Computed values

PET-OMAD-S (machine-learned potential) gives LiHg2InSe2S2 (space group P-4) (+1% biaxial strain in the (001) plane) a cell volume per atom of 25.5 A^3/atom.